DFT results

When Sc4CO3 [Pm-3m] is calculated with DFT (r2SCAN), the bulk modulus is 189 GPa. When Al$_{2}$HfO$_{5}$ [P2/m] is calculated with DFT (r2SCAN), the bulk modulus is 181 GPa. When Cs$_{2}$TiCl$_{4}$ [Pnma] is calculated with r2SCAN+U, the bulk modulus is 10 GPa. We ran DFT (r2SCAN) on paraelectric LiNbO3 [R-3c] and found that its bulk modulus is 159 GPa. Experiment gives LiNbO3 (R3c) a bulk modulus of 112 GPa. When AlO [P6$_{3}$/mmc] is calculated with DFT (r2SCAN), the bulk modulus is 71 GPa. When RbYPt4 [R-3m] is calculated with DFT (PBEsol), the bulk modulus is 126 GPa. When Pr$_{3}$Nd$_{2}$Pt$_{2}$Bi [I$\bar{4}$2m] is calculated with DFT (r2SCAN), the bulk modulus is 58 GPa. When ZrNi$_{2}$Cu$_{3}$ [Imm2] is calculated with DFT (r2SCAN), the bulk modulus is 174 GPa. When anti-bixbyite Mg$_{3}$N$_{2}$ is calculated with DFT (r2SCAN), the bulk modulus is 119 GPa. We ran r2SCAN+rVV10 on Ga$_{2}$GeTe$_{2}$ [P$\bar{3}$m1] and found that its bulk modulus is 30 GPa. We ran r2SCAN+rVV10 on Sr$_{7}$Zn$_{5}$Si$_{5}$ [P$\bar{6}$m2] and found that its bulk modulus is 42 GPa. When NaY$_{2}$CuSe$_{4}$ [Cmcm] is calculated with DFT (r2SCAN), the bulk modulus is 48 GPa. When VO(AsO$_{4}$) [P4/n] is calculated with r2SCAN+rVV10, the bulk modulus is 53 GPa. We ran DFT (r2SCAN) on Dy$_{2}$Pd$_{2}$O$_{7}$ [Fd$\bar{3}$m] and found that its bulk modulus is 205 GPa. When Hf$_{10}$RuSb$_{5}$ [I422] is calculated with DFT (r2SCAN), the bulk modulus is 133 GPa. We ran r2SCAN+rVV10 on RbTlIn$_{2}$Te$_{4}$ [P4/mcc] and found that its bulk modulus is 24 GPa. We ran DFT (r2SCAN) on Sr$_{7}$LaIr$_{4}$Nb$_{4}$O$_{24}$ [P1] and found that its bulk modulus is 186 GPa. We ran DFT (r2SCAN) on GdPaO$_{4}$ [P4/mmm] and found that its bulk modulus is 208 GPa. We ran DFT (r2SCAN) on Ni$_{6}$IrZn$_{3}$Ga$_{2}$ [P1] and found that its bulk modulus is 191 GPa. We ran DFT (r2SCAN) on Au$_{3}$InSn [Pmmn] and found that its bulk modulus is 86 GPa. We ran DFT (r2SCAN) on KCuHfS$_{3}$ [Cmcm] and found that its bulk modulus is 45 GPa. We ran r2SCAN+rVV10 on GeSi$_{15}$C$_{16}$ [Pmm2] and found that its bulk modulus is 227 GPa. We ran r2SCAN+rVV10 on Zn$_{5}$S$_{3}$F$_{4}$ [P$\bar{4}$m2] and found that its bulk modulus is 83 GPa. When Al$_{2}$BiSb [I$\bar{4}$2d] is calculated with r2SCAN+rVV10, the bulk modulus is 52 GPa.